Calculated properties

compound & symmetry & functional & result \\
\hline
Pa2PuO6 & P-3m1 & r²SCAN & nearest neighbours (Pa–O) 2.18 Å; nearest neighbours (Pu–O) 2.42 Å \\
BaGd$_{2}$S$_{4}$ & Pnma & r2SCAN+rVV10 & nearest neighbours (Gd–S) 2.73 Å; nearest neighbours (Ba–S) 3.20 Å \\
CuAuZn$_{2}$ & I$\bar{4}$m2 & r²SCAN & nearest neighbours (Au–Zn) 2.65 Å; nearest neighbours (Cu–Zn) 2.65 Å \\
CsNa$_{2}$NpO$_{5}$ & Immm & r²SCAN & nearest neighbours (Np–O) 1.93 Å; nearest neighbours (Na–O) 2.35 Å; nearest neighbours (Cs–O) 3.16 Å \\
Ba$_{12}$PtAg$_{6}$ & R$\bar{3}$ & r²SCAN & nearest neighbours (Ba–Pt) 3.11 Å; nearest neighbours (Ba–Ag) 3.28 Å \\
FeV$_{3}$Sb$_{2}$(PO$_{4}$)$_{6}$ & P1 & r2SCAN+U & nearest neighbours (P–O) 1.50 Å; nearest neighbours (Fe–O) 1.88 Å; nearest neighbours (V–O) 1.89 Å; nearest neighbours (Sb–O) 2.07 Å \\
Ca$_{2}$NpVO$_{6}$ & P2$_{1}$/c & r2SCAN+U & nearest neighbours (V–O) 2.00 Å; nearest neighbours (Np–O) 2.08 Å; nearest neighbours (Ca–O) 2.34 Å \\
Mg$_{14}$ZrBi & P$\bar{6}$m2 & r²SCAN & nearest neighbours (Mg–Zr) 3.12 Å; nearest neighbours (Mg–Mg) 3.13 Å; nearest neighbours (Mg–Bi) 3.19 Å \\
YCr3(BO3)4 & R32 & r2SCAN+U & nearest neighbours (B–O) 1.37 Å; nearest neighbours (Cr–O) 1.96 Å; nearest neighbours (Y–O) 2.34 Å \\
GdRh & Pm$\bar{3}$m & r²SCAN & nearest neighbours (Gd–Rh) 2.99 Å \\
YPt$_{9}$Al$_{2}$ & P4/mmm & r²SCAN & nearest neighbours (Pt–Al) 2.73 Å; nearest neighbours (Pt–Pt) 2.73 Å; nearest neighbours (Y–Pt) 2.81 Å \\
Ti$_{2}$CoIr$_{2}$CuIn$_{2}$ & P$\bar{4}$m2 & r²SCAN & nearest neighbours (Ti–Co) 2.68 Å; nearest neighbours (Ti–Ir) 2.68 Å; nearest neighbours (Cu–In) 2.71 Å; nearest neighbours (Ir–In) 2.71 Å \\
K$_{2}$TeCl$_{5}$ & Cmcm & r2SCAN+rVV10 & nearest neighbours (Te–Cl) 2.50 Å; nearest neighbours (K–Cl) 3.05 Å \\
ScZr$_{2}$Ru & Imm2 & r²SCAN & nearest neighbours (Zr–Ru) 2.68 Å; nearest neighbours (Sc–Ru) 2.72 Å \\
TlPbFe2I8 & P1 & r2SCAN+U+rVV10 & nearest neighbours (Fe–I) 2.54 Å; nearest neighbours (Pb–I) 3.12 Å; nearest neighbours (Tl–I) 3.37 Å \\
C$_{4}$H$_{14}$Cl$_{2}$N$_{2}$ & P2$_{1}$/c & r2SCAN+rVV10 & nearest neighbours (H–N) 1.03 Å; nearest neighbours (C–H) 1.09 Å; nearest neighbours (H–Cl) 2.18 Å \\